Calculations on Sc3Zr2Bi3 (P6_3/mcm) with r2SCAN+rVV10 yield a ΔEf of -0.65 eV atom⁻¹.
Calculations on CsAg5Se3 (P4_2/mnm) with HSE06 yield a theoretical minimum vertical gap between the valence and conduction bands of 0.67 eV, a bandgap calculated with spin–orbit coupling (SOC) of 0.62 eV, a theoretical density of 6.60 g/cm3 and a ΔE vs. competing phases of 11 meV atom⁻¹.
With HSE06, we obtain for SnGe2Si7 (I-4m2) a theoretical band gap Eg of 0.60 eV.
With PBEsol, we obtain for Cu5Zr12N18 (P-62m) a magnetization M of 0.00 μB per atom.
Calculations on LaSn2Se2I3 (Cmcm) with r2SCAN yield an average volume per atom of 35.2 Å³ per atom.
With r2SCAN, we obtain for Sr7Ag24CuF48 (Pm) (remark: the magnetic order is undecided) a magnetization M of 0.04 μB per atom.
With r2SCAN, we obtain for BaPtO3 (Pm-3m) a theoretical density of 9.38 g/cm3, a ΔE vs. competing phases of 220 meV atom⁻¹, a cohesive energy per atom of 4.77 eV atom⁻¹ and a Fermi-level density of states of 0.58 per eV per atom.
Calculations on CuGeSiO5 (P2_1/m) with r2SCAN+U+rVV10 yield a magnetization M of 0.00 μB per atom.